Simulation summary

Crystal & Space group & System & Theory & Remark & Result \\
\hline
amorphous In-Ga-Zn oxide (In:Ga:Zn = 3:2:1) & - & O vacancy (charge +1; the missing O was bonded to 2 In and 2 Ga; nearest metals Ga at 1.8 Å, Ga at 1.9 Å, In at 2.2 Å, In at 2.4 Å and Ga at 3.5 Å) & LAK on r²SCAN geometries & not checked against measurements; a learned potential made the glass; this form is never the stable one in HSE06 & standard deviation of the full EPR spectrum due to In, Ga and H hyperfine splittings 37.1 mT; square root of the second central moment of the full EPR spectrum due to In, Ga and H hyperfine interactions without the nucleus contributing most 22.0 mT; spin participation ratio (as a fraction of a cell of about 170 atoms) 0.054 \\
a shorted capacitor of polar (Pca21) Hf0.5Zr0.5O2 (111) between Al(111) electrodes & - & 6 cation planes thick, ordered alloy, fcc Al strained to fit the film, abrupt single-domain model, polarization counted from cubic fluorite & RPBE on r²SCAN+rVV10 geometries & the same calculation in HSE06 missed its lab check & electron injection barrier at the electrode from which the polarization points away 0.87 eV; Schottky barrier for electrons Φ$_{Bn}$ (P toward the contact) 0.95 eV; depth of the valence-band maximum below the electrode Fermi level (P away from the interface) 3.26 eV; hole Schottky barrier height with polarization pointing toward the interface 3.18 eV \\
Ti(NH$_{3}$)Br$_{2}$* → Ti(NH$_{2}$)Br$_{2}$* + H* on N/Ti-terminated TiN(100) & - & - & r²SCAN+rVV10//rev-vdW-DF2 & this method puts whole depositions too far uphill & reaction energy E$_{rxn}$, non-interacting separate adsorbates -0.54 eV \\
bare Cu(111) & - & inhibitor layer of 1,2,4-triazole (bound by triazole → C2H2N3* + ½ H2), 1.48 nm² cell, 0.7 molecules per nm² & r²SCAN+rVV10 & - & fractional surface coverage by the molecules' van der Waals spheres 0.13; largest gap diameter 10.0 Å; mean thickness of the molecular layer, from the surface to each molecule's top atom 4.0 Å \\
Al$_{3}$Pd$_{2}$ & P$\bar{3}$m1, No. 164 & 0.2 at.% excess Pd & r²SCAN + transition-state theory with r²SCAN vibrations & this method missed its lab check on diffusion in compounds; a lower path may exist & diffusion activation energy Q of Al in the c direction at 300 °C (net atomic transport, not tracer) 1.60 eV; log₁₀ of the c-axis Al diffusivity for net mass transport (not the tracer diffusivity) in cm²/s at 100 °C -20.8; log₁₀ of the c-axis Al diffusivity for net mass transport (not the tracer diffusivity) in cm²/s at 300 °C -13.2; log₁₀ of the c-axis Al diffusivity for net mass transport (not the tracer diffusivity) in cm²/s at 400 °C -11.2; c-axis diffusion prefactor D$_{0}$ for net mass transport of Al (non-tracer) 6 cm²/s; activation volume for net-transport (non-tracer) diffusion of Al along the c axis -0.92 atomic volumes \\
otherwise clean Si(001)-2×1, with its top layer of Ge & - & reaction Cl* + H* → HCl(g) (recombinative desorption) at neighbouring atoms of two dimers in one row (Ge-Cl and Ge-H), 2.36 nm² cell & transition-state theory on HSE06-D3(BJ)//r²SCAN+rVV10 & r2SCAN+rVV10 missed its lab check on barriers; the products lie above the transition state & log₁₀ of the first-order rate constant for barrier crossing at 400 °C, in s⁻¹ 3.5; log₁₀ of the first-order rate constant for barrier crossing at 600 °C, in s⁻¹ 5.7; log₁₀ of the first-order rate constant for barrier crossing at 800 °C, in s⁻¹ 7.0; log₁₀ of the first-order rate constant for barrier crossing at 1000 °C, in s⁻¹ 8.0 \\
single Al atom on free-standing ML 1H-MoSe$_{2}$ with a pair of nearest-neighbour vacant Se columns & - & where it lands & r²SCAN+rVV10 & - & Bader partial charge of aluminum 1.53 e; local magnetic moment on the Al atom from Hirshfeld partitioning 0.08 μ_B; spin moment of the whole cell (N↑ − N↓) 1 μ_B; shortest Al–Se interatomic distance 2.41 Å; shortest Al–Mo interatomic distance 2.50 Å \\
free-standing (001) slab of polar orthorhombic (Pca21) HfO$_{2}$ with 6 cation layers & - & polar axis c, 1×2 cell, with 3 × (F⁻ added on the positive face and O replaced by F on the negative face) per 52 Å² cell & HSE06 on r²SCAN+rVV10 geometries & not checked against measurements & ΔE$_{bulk}$ of the parent phase relative to the m-phase (P21/c) 72.4 meV per cation \\
P21/c monoclinic Hf$_{0.5}$Zr$_{0.5}$O$_{2}$ with cation-site La (3.12%) and anion-site F (1.56%) & - & stress-free, one quasi-random Zr16Hf15LaO63F cell & r²SCAN+rVV10 & - & mean static relative permittivity at constant strain 18.8; lowest principal clamped static permittivity ε^S 15.4; intermediate principal low-frequency dielectric constant at constant strain, ionic plus electronic 19.8; largest principal static ε$_{r}$ at constant strain 21.3 \\
amorphous In-Ga mixed oxide with a molar In-to-Ga ratio of 2:1 & - & 12 non-hydroxyl O atoms (those within 4 Å of the defect) at interstitial H (charge -1; as a hydroxyl; nearest metals In at 2.5 Å, Ga at 2.5 Å, In at 2.6 Å, In at 2.6 Å and In at 2.9 Å) & DFT (r2SCAN) & not checked against measurements; a learned potential made the glass; it may ionize in a larger cell; metals trap two of the electrons, and in HSE06 such forms are almost never as stable as charge +1; includes a lasting rearrangement of the glass; without the cell's charged background, about 0.2 eV higher per unit of positive charge & mean O 1s binding energy shift in the initial-state approximation, relative to the same atoms without the defect -0.02 eV \\
lone W adatom on W(110) capped with one pseudomorphic Nb monolayer & - & - & RPBE & not checked against measurements; functionals disagree on its spin; the added element's arrangement is assumed & hopping barrier along the easiest diffusion direction 0.433 eV \\
polar orthorhombic (Pca21) HfO2 with Al on 6.25% of the cation sites and compensating vacancies on 1.56% of the O sites & - & (111) film at +1% biaxial strain, one quasi-random Hf30Al2O63 cell, uniform polarization reversal with the polar and spacer layers swapping roles & DFT (PBEsol) & the same calculation in r2SCAN+rVV10 missed its lab check; real films switch at far lower fields & E$_{c}$ (intrinsic, max. path slope, forward) 13.0 MV/cm; E$_{c}$ (intrinsic, max. path slope, backward) 8.3 MV/cm \\
SiO$_{2}$ on Si$_{0.75}$Ge$_{0.25}$(110) pseudomorphic to Si & - & Si atom (bonded to 4 O at 1.59 to 1.81 Å; 3.1 Å from the defect's centre; 5.0 Å into the amorphous SiO2 from the interface) at a Si dangling bond (backed by three O) (charge +1; 4.0 Å into the amorphous SiO2 from the interface) in a stack & hybrid DFT (HSE06) & one small model of the interface; atoms move off their sites & IAO atomic charge of silicon in the electronic ground state 1.83 e \\
clean (110)-oriented RuAl surface & - & Br atom (bonded to 2 Ru of the surface) of reacted TiBr4 (split into Br3Ti (on Al and Ru) and Br (on Ru)), coverage 1.00 per nm² & r²SCAN+rVV10 & other products may be lower & minimum adsorbate–substrate bond length d(Br–Ru) 2.57 Å; maximum Br–Ru bond distance to the substrate 2.58 Å; vertical position with respect to the top non-H surface atom prior to adsorption 2.2 Å \\
a stack of amorphous HfO2 between Ti3AlC(001) electrodes & - & - & DFT (r2SCAN) & one small model of the interface & interfacial electron transfer into the electrode per unit area (Bader charge analysis) -3.30 per nm² \\
phosphosilicate glass with one P to eight Si (modelled as Si32P4O74) & - & reaction P=O + HF → P(F)-OH of one molecule with one P=O bond, at one 1.46 Å bond picked for a low transition state, with the attacked P bonded to 4 O, and the double bond's O to 1 P, at the transition state & r²SCAN+rVV10 & the glass is a bond-switching model; other bonds change too; the highest of 2 saddles & Bader atomic charge Q of the attacked phosphorus centre 3.78 e; net Bader charge on the double-bond oxygen -1.42 e; Bader charge on the F atom of the molecule -0.82 e; Bader effective charge of the H atom that undergoes transfer 0.68 e \\